Simulation summary

- C6H14O5 in C2, at 3 GPa: mBEEF (remark: doubtful) electron effective mass 2.87 mₑ
- CsRbCa$_{2}$P$_{2}$ in P4mm: vdW-DF3-opt1 electron effective mass 0.26 mₑ
- Ag3PSe4 in Pmn21: r2SCAN electron effective mass 0.18 mₑ
- CaPb$_{2}$Te$_{3}$ in Immm, +1% uniaxial strain parallel to [010]: r2SCAN electron effective mass 0.18 mₑ
- PbZrO3 in Amm2, +1.5% uniaxial strain along [001], other dimensions held: r2SCAN electron effective mass 0.37 mₑ
- K$_{2}$SI$_{3}$Br$_{3}$ in Fmm2, ε$_{biax}$ = +2.4% in the (001) plane: r2SCAN electron effective mass 0.29 mₑ
- cubic BaTiO3 in Pm-3m, at 16 GPa: LDA electron effective mass 0.51 mₑ [expt.: BaTiO3 (P4mm): electron mass 6.5 m_e (n-type)]
- C$_{6}$H$_{5}$NO$_{3}$ in P2$_{1}$/m, at 1 GPa: rVV10 electron effective mass 2.11 mₑ
- CaPdO$_{3}$ in P6$_{3}$/mmc, at 12 GPa: mBJ electron effective mass 1.09 mₑ
- Sr2MgBN3 in P4/mmm: PBEsol electron effective mass 0.18 mₑ
- GeSn$_{2}$Zn$_{3}$O$_{6}$ in P4mm, at 3 GPa: r²SCAN+rVV10 electron effective mass 1.39 mₑ
- Zn6SSe2Te3 in Pm, -3% biaxial strain in the (001) plane: PBEsol electron effective mass 0.11 mₑ
- MgGaAlS$_{3}$Se in Cm: r2SCAN electron effective mass 0.33 mₑ
- C$_{4}$H$_{8}$N$_{10}$O$_{8}$ in P$\bar{1}$, ε$_{biax}$ = -1.5% in the (001) plane: r²SCAN+D3(BJ) (remark: doubtful) electron effective mass 4.10 mₑ
- Ga4AlAsP4 in Imm2: SCAN+rVV10 (remark: doubtful) electron effective mass 0.31 mₑ
- Ba2CaB2O6 in R-3m: PBEsol electron effective mass 0.50 mₑ
- y-Y$_{2}$Si$_{2}$O$_{7}$, ε$_{biax}$ = +1% in the (010) plane: PBEsol electron effective mass 0.47 mₑ
- C$_{6}$H$_{6}$In$_{2}$Br$_{2}$Se$_{4}$ in P$\bar{1}$, at 1 GPa: r²SCAN+D3(BJ) electron effective mass 0.74 mₑ
- Sc$_{6}$MoO$_{12}$ in R$\bar{3}$: PBEsol (remark: doubtful) electron effective mass 4.04 mₑ
- C$_{10}$H$_{18}$Br$_{2}$N$_{4}$S$_{2}$Sn in P$\bar{1}$, -2.4% uniaxial strain parallel to [010]: optB88-vdW (remark: doubtful: the cells may differ in a second way, such as a distortion that only some of them made, so their differences needn't come from the stated change) electron effective mass 3.17 mₑ
- C$_{10}$H$_{2}$I$_{2}$O$_{2}$S$_{2}$ in P2$_{1}$/c, at 3 GPa: MS-PBEl electron effective mass 2.37 mₑ
- PbCd$_{3}$SeTe$_{3}$ in Pmm2, under biaxial strain of +1% in the (001) plane, other dimensions fixed: HLE17 electron effective mass 0.48 mₑ
- Sc3Y2Ga2N7 in R3m: HLE16 electron effective mass 0.47 mₑ
- Ag$_{2}$MgSiO$_{4}$ in I$\bar{4}$: PBEsol electron effective mass 0.35 mₑ
- NaAgI$_{6}$ in P$\bar{1}$, ε$_{biax}$ = +1.5% in the (001) plane: PBEsol electron effective mass 0.81 mₑ
- SrCa$_{2}$PbTe$_{4}$ in P2/m: TASK (remark: doubtful) electron effective mass 0.40 mₑ
- NaAlSiS4 in I-4: vdW-DF-C09 electron effective mass 1.94 mₑ
- C$_{5}$H$_{5}$FAtN in P2$_{1}$/m: r²SCAN+D3(BJ) (remark: doubtful) electron effective mass 2.06 mₑ
- Sc$_{5}$InN$_{6}$ in P4/mmm: r2SCAN electron effective mass 0.27 mₑ
- C3HClTe3 in P21/c, at 6 GPa: rVV10 electron effective mass 0.62 mₑ
- Li$_{2}$InScSSe$_{3}$ in P1, with the lattice vectors of Li$_{2}$InAlSSe$_{3}$: PBEsol electron effective mass 0.77 mₑ
- Ga2AlB2As5 in Imm2: TASK electron effective mass 0.32 mₑ